DFT results

TiSnTaSe6 (P3m1)
functional: optB88-vdW
remark: doubtful: it includes the strain energy of another functional's geometry
formation energy: -0.70 eV per atom

SrBaH$_{2}$Br$_{4}$ (P1), P1 ordered phase, 50% dissimilar pairs
functional: HSE06
formation energy: -1.81 eV per atom